α-uranium tetrafluoride oxide by r2SCAN (remark: signs depend on the cell's orientation) → d33 (SHG) -3.35 pm/V, d31 (SHG) -1.33 pm/V, d22 (SHG) -0.03 pm/V